Simulation summary

crystal  case  functional  remark  quadrupole coupling C_Q of ¹⁷O [MHz]
amorphous InGaZnO4  O atom (bonded to 3 In and 1 Zn; 3.36 Å from the defect) at an O vacancy (charge +2; the missing O was bonded to 2 In and 2 Zn; nearest metals Zn at 2.2 Å, In at 2.4 Å, In at 2.4 Å, Ga at 3.0 Å and Zn at 3.5 Å)  LAK on r2SCAN geometries  such values missed their lab check; a learned potential made the glass; includes a lasting rearrangement of the glass  1.93